Computed values

1. BaGa₂BiAs [P2₁/m]: r2SCAN+rVV10 total magnetic moment per atom 0.0 Bohr magnetons per atom
2. CaIrO₃F [P6₃/mmc]: DFT-r2SCAN D_calc 5.37 g/cm³, decomposition energy (negative if stable) 297 meV atom⁻¹, cohesive energy of the solid 4.93 eV per atom, electronic DOS g(EF) 0.36 per eV per atom
3. Fe₃GaGe₂ [P6/mmm]: DFT-r2SCAN shear modulus 78 GPa, Young's modulus 194 GPa
4. BaCa₂O₃ [C2/m]: DFT-r2SCAN ΔHf -3.0 eV per atom